{"compound": "In2SiO3", "space_group": "Cmc2_1, No. 36", "method": "r²SCAN+rVV10", "atomic volume [Å^3/atom]": 18.0}
{"compound": "Cu5Se3", "space_group": "P2_1/c, No. 14", "method": "r²SCAN+rVV10", "magnetic moment per atom [Bohr magnetons per atom]": 0.00}
{"compound": "CaCeEuYBi2Au2O12", "space_group": "P1, No. 1", "method": "r2SCAN", "atomic volume [Å^3/atom]": 14.5}
{"compound": "Ti5FeSb3", "space_group": "P63/mcm", "method": "r2SCAN", "formation energy with respect to competing phases [meV atom⁻¹]": -1}
{"compound": "Hf3Ti2Co2Pd13", "space_group": "P4/mmm, No. 123", "method": "PBEsol+DMFT at 600 K with a fixed double counting", "share of the density of states projected onto magnetic ions at the poorer gap edge in dynamical mean-field theory (0 if there is no gap or a wide band sets it) [%]": 0.00}
{"compound": "Mn3Fe2SiC", "space_group": "Fd-3m, No. 227", "method": "r2SCAN", "rigidity modulus [GPa]": 97, "Young modulus [GPa]": 228}
{"compound": "Ta5Te(001) surface", "space_group": "P4/mmm, No. 123", "method": "r2SCAN", "surface formation energy [J m⁻²]": 0.02}
{"compound": "Sc2WCoOs4B2", "space_group": "P4/mmm", "method": "r2SCAN", "rigidity modulus [GPa]": 70, "Young modulus [GPa]": 190}
{"compound": "Zn4InP5", "space_group": "Pnma", "method": "r²SCAN+rVV10", "crystal density [g/cm³]": 4.49, "formation energy with respect to competing phases [meV atom⁻¹]": 39, "E_coh [eV atom⁻¹]": 2.96}
{"compound": "AlGe5", "space_group": "Pmma, No. 51", "method": "r2SCAN", "crystal density [g/cm³]": 4.96, "formation energy with respect to competing phases [meV atom⁻¹]": 19, "E_coh [eV atom⁻¹]": 3.81, "DOS(EF) [per eV per atom]": 0.08}
{"compound": "α-quartz GeO2", "method": "r2SCAN", "crystal density [g/cm³]": 4.26, "E_coh [eV atom⁻¹]": 4.95, "experiment": "density 4.2797 g/cm³ (quartz form, X-ray), cohesive energy 4.9094 eV per atom (hexagonal, 0 K)"}
{"compound": "Ca2CuNiN2(001) surface", "space_group": "P4_2/mnm, No. 136", "method": "r2SCAN", "work function φ [eV]": 2.21}
{"compound": "LiBe4N3", "space_group": "P3m1", "method": "r2SCAN", "atomic volume [Å^3/atom]": 7.3}
{"compound": "ZnGa2S4(21-30) surface", "space_group": "P-3m1, No. 164", "method": "r2SCAN", "surface formation energy [J m⁻²]": 0.16}
{"compound": "Mg3GeO5", "space_group": "P4/nmm, No. 129", "method": "r2SCAN", "magnetic moment per atom [Bohr magnetons per atom]": 0.00}
{"compound": "Sr3Er2Ru12O36", "space_group": "Pm, No. 6", "method": "r2SCAN", "E_f [eV atom⁻¹]": -1.54}
{"compound": "Mn2Zn2C", "space_group": "P-3m1, No. 164", "method": "r2SCAN", "atomic volume [Å^3/atom]": 12.0}
{"compound": "Ba2CuO2(BO3)", "space_group": "I-42m, No. 121", "method": "r2SCAN", "crystal density [g/cm³]": 5.75, "formation energy with respect to competing phases [meV atom⁻¹]": 94, "E_coh [eV atom⁻¹]": 5.47, "DOS(EF) [per eV per atom]": 0.46}
{"compound": "AgFeF5", "space_group": "C2/c, No. 15", "method": "r²SCAN+U", "stabilization energy of the most stable spin configuration found, collinear or not, relative to the trial's own configuration [meV per magnetic atom]": 0.0, "energy lowering due to spin noncollinearity with the structure frozen [meV per magnetic atom]": 0.0, "stabilisation energy of non-collinear magnetic order with respect to the lowest-energy collinear order [meV per magnetic atom]": 0.0, "E(lowest coplanar or collinear) − E(noncoplanar) [meV per magnetic atom]": 0.0, "energy gain of the most stable spin configuration, collinear or otherwise, over ferromagnetic alignment [meV per magnetic atom]": 134, "net magnetization after relaxing the spin orientations [T]": 0.00}
{"compound": "Ca4MgAgSi2", "space_group": "I4/mcm, No. 140", "method": "r2SCAN", "magnetic moment per atom [Bohr magnetons per atom]": 0.00}
{"compound": "Cr2IrSe5", "space_group": "P-1, No. 2", "method": "r²SCAN+rVV10", "atomic volume [Å^3/atom]": 19.7}
{"compound": "ZrFeBi", "space_group": "F-43m, No. 216", "method": "r2SCAN", "remark": "the magnetic order is undecided", "highest magnetic moment on any atom [Bohr magnetons]": 1.89, "saturation magnetization [T]": 0.19, "magnitude of the spin polarization at the Fermi level [%]": 81, "energy change from FM to the most stable non-FM ordering [meV per magnetic atom]": 0.0}
{"compound": "WFeBi2", "space_group": "P-3m1, No. 164", "method": "r²SCAN+rVV10", "crystal density [g/cm³]": 11.10, "formation energy with respect to competing phases [meV atom⁻¹]": 96, "E_coh [eV atom⁻¹]": 4.51, "DOS(EF) [per eV per atom]": 0.38}
{"compound": "Cr2Mn3H5(010) surface", "space_group": "C2/m, No. 12", "method": "r2SCAN", "surface formation energy [J m⁻²]": 1.39}
{"compound": "Mn2TiSi", "space_group": "I4/mmm, No. 139", "method": "r2SCAN", "crystal density [g/cm³]": 6.43, "formation energy with respect to competing phases [meV atom⁻¹]": 99, "E_coh [eV atom⁻¹]": 4.35, "DOS(EF) [per eV per atom]": 0.55}
{"compound": "NaFe4In2SbO12", "space_group": "R3, No. 146", "method": "r²SCAN+U", "crystal density [g/cm³]": 5.89, "formation energy with respect to competing phases [meV atom⁻¹]": 66}
{"compound": "Mn3Zn2Ge5", "space_group": "Cmcm, No. 63", "method": "r2SCAN", "atomic volume [Å^3/atom]": 17.1}
{"compound": "Ti7Nb2Mn12AlSn2", "space_group": "P-3m1, No. 164", "method": "r2SCAN", "atomic volume [Å^3/atom]": 15.7}
{"compound": "Ba2SrIrO6", "space_group": "C2/m", "system": "(100) surface", "method": "r2SCAN", "surface formation energy [J m⁻²]": 0.98}
{"compound": "Ca3RhBi3", "space_group": "P-6m2, No. 187", "method": "r2SCAN", "atomic volume [Å^3/atom]": 28.6}
{"compound": "Fe2Co13", "space_group": "P-1, No. 2", "method": "r2SCAN", "magnetic moment per atom [Bohr magnetons per atom]": 1.95}
{"compound": "alpha-CF4", "space_group": "C2/c", "method": "optB86b-vdW", "magnitude of the lattice energy [kJ mol⁻¹]": 32.7}